optB88-vdW on rev-vdW-DF2 geometries predicts that an ordered monolayer of the sulfonic acid C12H26O3S (R-SO3H → RSO3* + H*, R = dodecyl, H* on a surface anion) on clean hexagonal La2O3(0001) slab (grafting density 2.99 molecules/nm², 2 per simulation cell) (remark: this kind of calculation missed its lab check; such changes were mostly too negative; includes a rearrangement of the surface) has a coating-induced work function change Δφ from the vacuum level shift under flat-band conditions of -0.68 eV. r²SCAN on HSE06 geometries predicts that gold on a lattice site neighboring germanium on a lattice site (AuSi–GeSi) in diamond cubic Si (charge 0, spin 3/2, about C3v symmetry, nucleus: Si with 4 Si at 2.34 to 2.36 Å, 3.87 Å from the atom with the most spin, mean of 6 alike) (remark: the ground state is unsure; the isotropic part lacks core polarization) has a Fermi-contact hyperfine coupling a for silicon-29 of -5.28 MHz and an axial spin-dipolar term b of the ²⁹Si A-tensor (A∥ = a_iso + 2b) of -1.28 MHz. harmonic transition-state theory on r²SCAN+rVV10//rev-vdW-DF2 predicts that (CH3)2NNH2(ads) → CH3N(CH2)NH2(ads) + H(ads) on chd-precovered (1.9 nm⁻²) Ru(0001) (1.59 nm² cell, chd: 1,3-cyclohexadiene) (remark: the same calculation in rev-vdW-DF2 missed its lab check on clean surfaces' barriers; any barrier to entering the layer is left out; may be too fast, as any rise to the separated fragments isn't counted) has a log₁₀ of the reaction probability per gas-surface collision at 300 °C, without blocking by the layer of 0.0. HSE06 on r²SCAN geometries gives an O atom (bonded to 3 In and 1 Ga; 3.47 Å from the defect) at an O vacancy with one H 2.2 Å away (charge -1; as H on metal; the missing O was bonded to 4 In; the metals nearest to the vacant site are In at 1.8 Å, In at 2.0 Å, In at 2.4 Å, In at 2.6 Å and In at 3.7 Å) in amorphous phase of In-Ga-Zn-O with 3:1:1 cation stoichiometry (remark: such values missed their lab check; a learned potential made the glass; it may ionize in a larger cell; metals trap two of the electrons, and in HSE06 such forms are almost never as stable as charge +1) a ¹⁷O quadrupole coupling constant (C_Q) of -2.16 MHz. harmonic transition-state theory on RPBE//rev-vdW-DF2 gives the reaction SiH2Cl2* → SiHCl2* + H* on Si-terminated CoSi2(111) precovered with 3.4 acac per nm² (1.49 nm² cell, acac: acetylacetonate) (remark: the surface itself rearranges; the layer rearranges into a lower form than its reference; an adsorbed state may be short-lived; the layer has a lower arrangement that the search missed; counts from the reactant's rearranged layer; the top may be too high, as its layer is in a higher form than the reactant's; the reactant is unbound in this method, so this means little) a log10 of the forward rate constant in s⁻¹ at 200 °C of -10.5, a log10 of the forward rate constant in s⁻¹ at 300 °C of -6.6 and a log10 of the forward rate constant in s⁻¹ at 400 °C of -3.8. HSE06 on r²SCAN geometries predicts that a Ga atom (bonded to 4 O and 1 H; to 4 O without the defect; 1.76 Å from the defect) at an O vacancy with one H 2.2 Å away (charge -1; as H on metal; the missing O was bonded to 2 Ga and 1 Zn; the metals nearest to the vacant site are Ga at 1.4 Å, Ga at 1.6 Å, Zn at 2.4 Å, Ga at 2.7 Å and Zn at 3.1 Å) in non-crystalline Ga-Zn oxide of metal composition Ga:Zn = 5:1 (remark: such values missed their lab check; a learned potential made the glass; metals trap two of the electrons) has a C_Q (e²qQ/h) of ⁷¹Ga of 25.0 MHz. GGA-PBEsol predicts that rutile TiO2 with 2 Ti replaced by W, plus 1 Ti vacancy, per 16 formula units (lowest-energy arrangement found, fully relaxed cell, Fmm2) (remark: not checked against measurements) has a lowest Γ-point optical phonon frequency (47-atom cell, no LO-TO splitting) of 45 cm-1 and a Gamma-point frequency of the top optical branch (47-atom cell, nonanalytic term omitted) of 925 cm-1. ωB97M-V/SMD//B3LYP-D4 predicts that aqueous-phase Sn–O bond scission via O-attack of NH2OH on the SnO2 model cluster Sn(OH)3-OSn(OH)3 (3 additional explicit H₂O, etchant at 1 mol L⁻¹, path starting with binding of the new group at the metal center) (remark: this method missed its lab check; includes the metal's uptake of water; the metal may hold too few waters; forms with a further bridge, which can be much lower, were left out) has a Gibbs free energy difference ΔG at 25 °C of transition state 1 (Sn-O formation accompanied by H transfer) with respect to the sum of the isolated reactants of -79.5 kJ/mol, a relative Gibbs energy ΔG of the intermediate (bond uncleaved, incoming non-water group bound to the metal, 25 °C, separated reactants as zero) of -109.4 kJ/mol, a free energy of the second transition state (Sn–O bond breaking) relative to the isolated reactants at 25 °C of -67.5 kJ/mol and a G(product complex) − G(separated reactants) at 25 °C of -69.4 kJ/mol. r²SCAN with HSE06 band edges gives a vanadium-for-boron substitution in Al7BN8 in Cm (ordered compound, μi set to the pure elements) (remark: not checked against measurements) a formation energy (EF = Eg/2) of -1.02 eV and a favoured charge state with the Fermi energy at the middle of the band gap of 0.00 e. LAK on r²SCAN geometries predicts that an O atom (bonded to 3 In and 1 Ga; 2.90 Å from the defect) at interstitial H (charge -1; as H on metal; nearest metals In at 1.8 Å, In at 2.0 Å, Ga at 2.9 Å, In at 3.1 Å and In at 3.3 Å) in non-crystalline In-Ga oxide of metal composition In:Ga = 3:1 (remark: such values missed their lab check; a learned potential made the glass; usually not the lowest form at this charge) has a ¹⁷O quadrupole coupling constant (C_Q) of 1.94 MHz. LAK on r²SCAN geometries gives an O atom (neighbours Ga at 1.88 Å (which has 4 O), Ga at 1.92 Å (3 O), Ga at 2.04 Å (5 O); 3.17 Å from the defect) at an O vacancy holding one H (charge 0; as H on metal; the missing O was bonded to 1 Ga and 2 Zn; nearest metals Zn at 1.6 Å, Ga at 1.9 Å, Zn at 1.9 Å, Ga at 3.3 Å and Ga at 3.4 Å) in non-crystalline Ga-Zn oxide of metal composition Ga:Zn = 1:1 (remark: not checked against measurements; a learned potential made the glass; this form is never the stable one in HSE06) an isotropic component of the ¹⁷O hyperfine tensor of -44.6 MHz, a smallest-magnitude principal component of the oxygen-17 hyperfine interaction of -34.6 MHz, an intermediate-magnitude principal value of the ¹⁷O hyperfine tensor of -34.8 MHz and a ¹⁷O hyperfine tensor eigenvalue of greatest magnitude of -64.5 MHz. r²SCAN+rVV10 predicts that 5.8 HF/nm² adsorbed on fluorinated α-Al2O3(0001) with an initial bridging-F coverage of 15.3 nm⁻² (1.37 nm^2 surface supercell) (remark: a rebuilt layer, which a real surface needn't reach; from a provisional projection) has a mean ICOHP for H-O pairs where the added H binds to 1 O of -8.97 eV and an avg. H-O bond order from ICOBI, added H on 1 O of 0.71.